Calculated properties

SnNbMo₂S₈ (space group Amm2, #38), -0.8% uniaxial strain along [001]; GFN1-xTB (tight binding); density of states within about 0.4 eV of the Fermi energy: 0.555 states/eV per atom
Bi₂AuF₈ (space group C2/m, #12); MS-B86bl; density of states within about 0.4 eV of the Fermi energy: 0.079 states/eV per atom
V₅MnB₈ (space group C2, #5), -1.5% biaxial strain in the (100) plane; GGA-PBEsol; density of states within about 0.4 eV of the Fermi energy: 0.486 states/eV per atom; strain-induced change in total energy: 8.119 meV atom⁻¹; ⟨σ_∥⟩ (tension positive): -11.26 GPa; spin polarization P close to the Fermi level: 2.30 %
Zr₅BSn₃ (space group P6₃/mcm, #193), +1% uniaxial strain along [1-100]; r²SCAN; density of states within about 0.4 eV of the Fermi energy: 0.552 states/eV per atom; strain-induced change in total energy: 1.272 meV atom⁻¹; σ (uniaxial, tension positive): 1.988 GPa
Sn₂ZrHf₂Te₁₀ (space group P3̄m1, #164); HSE06+D3(BJ); density of states within about 0.4 eV of the Fermi energy: 0.168 states/eV per atom
ScZr₃S₄ (space group Pm3̄m, #221); GGA-PBEsol; density of states within about 0.4 eV of the Fermi energy: 0.643 states/eV per atom
Al₅GaN₅Sb (space group P3m1, #156), +2.25% biaxial strain in the (0001) plane; BEEF-vdW; density of states within about 0.4 eV of the Fermi energy: 0.103 states/eV per atom
Ga₂AlZn₃Au₆Sr₃ (space group F222, #22), -0.5% biaxial strain in the (010) plane; GGA-PBEsol; density of states within about 0.4 eV of the Fermi energy: 0.456 states/eV per atom; strain-induced change in total energy: 0.158 meV atom⁻¹; ⟨σ_∥⟩ (tension positive): -0.234 GPa
Cu₂Ca₄S₅O (space group C2/m, #12); GGA-PBEsol; density of states within about 0.4 eV of the Fermi energy: 0.110 states/eV per atom
SnGe₈C₇ (space group P3m1, #156); HSE; density of states within about 0.4 eV of the Fermi energy: 0.170 states/eV per atom
BiAgPdBaSb (space group Pma2, #28), at 6 GPa; GGA-PBEsol; density of states within about 0.4 eV of the Fermi energy: 0.362 states/eV per atom
Zr₃Si₅C₆Ge₂ (space group P3m1, #156); r²SCAN+rVV10; density of states within about 0.4 eV of the Fermi energy: 0.210 states/eV per atom
TiSc₃N₄ (space group P2/c, #13); optPBE-vdW; density of states within about 0.4 eV of the Fermi energy: 0.228 states/eV per atom
Ni₂MnNb (space group I4/mmm, #139), spins 120° spiral; GGA-PBEsol; density of states within about 0.4 eV of the Fermi energy: 0.994 states/eV per atom; maximum spin magnetic moment on a single atom: 1.823 Bohr magnetons; ΔE vs. the calculation with initially parallel spins: 125.8 meV per Mn atom
PuSi₂ (space group Cmmm, #65); HSE (remark: doubtful: the cell isn't fully relaxed); density of states within about 0.4 eV of the Fermi energy: 0.434 states/eV per atom; maximum spin magnetic moment on a single atom: 4.923 Bohr magnetons
Mn4Pt2Pd2CoNi3 (space group I4mm), on the lattice of Mn4Fe2Pd2CoNi3; GGA-PBEsol; density of states within about 0.4 eV of the Fermi energy: 1.108 states/eV per atom; spin polarization P close to the Fermi level: -2.38 %; maximum spin magnetic moment on a single atom: 3.517 Bohr magnetons
Al₂Co₃Si (space group P4/mmm, #123), spins alternating (100) planes; mBEEF; density of states within about 0.4 eV of the Fermi energy: 0.314 states/eV per atom; maximum spin magnetic moment on a single atom: 0.715 Bohr magnetons
HfCoSi (space group Pnma), +1.2% biaxial strain in the (001) plane; BLYP; density of states within about 0.4 eV of the Fermi energy: 0.686 states/eV per atom
ordered Sr₂Ir₂GaSi₀.₅Ge₀.₅ (space group I4mm, #107); optB88-vdW; density of states within about 0.4 eV of the Fermi energy: 0.475 states/eV per atom
PdPt₃Se₈ (space group R3̄m, #166); r²SCAN+D3(BJ); density of states within about 0.4 eV of the Fermi energy: 0.131 states/eV per atom
Bi₃La₄Te (space group P2/c, #13); r²SCAN; density of states within about 0.4 eV of the Fermi energy: 0.352 states/eV per atom
Ir₃TaO₈ (space group R3̄, #148); GGA-PBEsol; density of states within about 0.4 eV of the Fermi energy: 0.413 states/eV per atom; Hill-averaged shear modulus G_H: 120.0 GPa; modulus of elasticity (Hill average): 319.7 GPa; C11: 492.2 GPa; C12: 179.0 GPa; C13: 283.0 GPa
Ni₈Pd₂CoMn (space group P1̄, #2), +2.4% biaxial strain in the (001) plane, other dimensions held; r²SCAN (remark: doubtful: the cells may be in different spin or electronic states, so their differences needn't come from the stated change); density of states within about 0.4 eV of the Fermi energy: 0.880 states/eV per atom; spin polarization P close to the Fermi level: -65.98 %
CrMo₂WC₄ (space group Pmm2, #25), Pmm2 order with 67% unlike pairs; DFT-LDA; density of states within about 0.4 eV of the Fermi energy: 0.263 states/eV per atom
CuLa₃ (space group Pnma, #62); r²SCAN; density of states within about 0.4 eV of the Fermi energy: 1.176 states/eV per atom
V₃WO₈ (space group Immm, #71); GGA-PBEsol; density of states within about 0.4 eV of the Fermi energy: 0.495 states/eV per atom; spin polarization P close to the Fermi level: 56.99 %; maximum spin magnetic moment on a single atom: 1.410 Bohr magnetons
alpha-AlTi₃C₂, +4.5% shear strain between [1-100] and [0001]; HSE03; density of states within about 0.4 eV of the Fermi energy: 0.246 states/eV per atom; strain-induced change in total energy: 10.67 meV atom⁻¹; tangential stress: 5.948 GPa
TiNb3S4Se4 (space group P3m1); rVV10 (remark: doubtful: two programs disagree under rVV10); density of states within about 0.4 eV of the Fermi energy: 0.556 states/eV per atom; maximum spin magnetic moment on a single atom: 0.377 Bohr magnetons
CoIr₉Ru₂ (space group P4/mmm, #123); GGA-PBEsol; density of states within about 0.4 eV of the Fermi energy: 0.993 states/eV per atom; spin polarization P close to the Fermi level: -0.67 %; maximum spin magnetic moment on a single atom: 0.593 Bohr magnetons
Zr6FeCd5 (space group Immm); HSE; density of states within about 0.4 eV of the Fermi energy: 0.415 states/eV per atom
Zn₄Ni₂ScY₅ (space group C2/m, #12), +3% biaxial strain in the (001) plane, other dimensions held; optB88-vdW; density of states within about 0.4 eV of the Fermi energy: 0.775 states/eV per atom
VTa₂HfO₈ (space group C222, #21), at 3 GPa; GGA-PBEsol; density of states within about 0.4 eV of the Fermi energy: 0.355 states/eV per atom; spin polarization P close to the Fermi level: 82.14 %; maximum spin magnetic moment on a single atom: 2.148 Bohr magnetons